DFT results

Crystal  Space group  Case  Functional  Computed energy gap [eV]
SrZrSO6  P312  +1.2% shear strain between [11-20] and [0001]  HSE06  4.0
Ca3Hf2PbO9  P-3m1  -  r2SCAN+rVV10  3.5